As measured, BaY2O4 (Pnma) has a linear thermal expansion coefficient of 10.8 10⁻⁶/K (298 to 1273 K). BaY2O4 in Pnma, No. 62 was studied in r²SCAN, quasi-harmonic to first order, where its mean linear thermal expansion at 300 K by r2SCAN equals 9.6 10⁻⁶/K, its mean linear thermal expansion from 300 to 1000 K by r2SCAN equals 10.6 10⁻⁶/K, its mean Grüneisen parameter at 300 K by r2SCAN equals 1.55 and its thermal pressure coefficient at 300 K by r2SCAN equals 3.47 MPa/K.
A15 Nb3Au was studied in r²SCAN, quasi-harmonic to first order, where its mean linear thermal expansion at 300 K by r2SCAN equals 8.3 10⁻⁶/K, its mean linear thermal expansion from 300 to 1000 K by r2SCAN equals 8.6 10⁻⁶/K, its mean Grüneisen parameter at 300 K by r2SCAN equals 2.03 and its thermal pressure coefficient at 300 K by r2SCAN equals 4.74 MPa/K.
CuSb in P6_3/mmc, No. 194 was studied in r²SCAN, quasi-harmonic to first order, where its mean linear thermal expansion at 300 K by r2SCAN equals 17.02 10⁻⁶/K, its mean linear thermal expansion from 300 to 1000 K by r2SCAN equals 17.5 10⁻⁶/K, its mean Grüneisen parameter at 300 K by r2SCAN equals 2.20 and its thermal pressure coefficient at 300 K by r2SCAN equals 4.63 MPa/K.
Within r²SCAN, quasi-harmonic to first order, Ti3Zn2O in P4_132, No. 213 is found to have a mean linear thermal expansion at 300 K by r2SCAN of 10.1 10⁻⁶/K, a mean linear thermal expansion from 300 to 1000 K by r2SCAN of 11.2 10⁻⁶/K, a mean Grüneisen parameter at 300 K by r2SCAN of 1.62 and a thermal pressure coefficient at 300 K by r2SCAN of 4.57 MPa/K.
Within r²SCAN, quasi-harmonic to first order, Y4Ni3Zn in Pmm2, No. 25 is found to have a mean linear thermal expansion at 300 K by r2SCAN of 12.12 10⁻⁶/K, a mean linear thermal expansion from 300 to 1000 K by r2SCAN of 12.6 10⁻⁶/K, a mean Grüneisen parameter at 300 K by r2SCAN of 1.35 and a thermal pressure coefficient at 300 K by r2SCAN of 2.65 MPa/K.
LaRhP in I4_1md, No. 109 was studied in r²SCAN, quasi-harmonic to first order, where its mean linear thermal expansion at 300 K by r2SCAN equals 9.0 10⁻⁶/K, its mean linear thermal expansion from 300 to 1000 K by r2SCAN equals 9.6 10⁻⁶/K, its mean Grüneisen parameter at 300 K by r2SCAN equals 1.711 and its thermal pressure coefficient at 300 K by r2SCAN equals 3.29 MPa/K.
Experiment gives TaN (hcp) a linear thermal expansion coefficient of 3.6 10⁻⁶/K. θ-TaN in P-6m2, No. 187 was studied in r²SCAN, quasi-harmonic to first order, where its mean linear thermal expansion at 300 K by r2SCAN equals 4.2 10⁻⁶/K, its mean linear thermal expansion from 300 to 1000 K by r2SCAN equals 5.24 10⁻⁶/K, its mean Grüneisen parameter at 300 K by r2SCAN equals 1.57 and its thermal pressure coefficient at 300 K by r2SCAN equals 4.49 MPa/K.
Within r²SCAN, quasi-harmonic to first order, FeSiB in C2/m, No. 12 is found to have a mean linear thermal expansion at 300 K by r2SCAN of 6.5 10⁻⁶/K, a mean linear thermal expansion from 300 to 1000 K by r2SCAN of 8.1 10⁻⁶/K, a mean Grüneisen parameter at 300 K by r2SCAN of 1.33 and a thermal pressure coefficient at 300 K by r2SCAN of 3.98 MPa/K.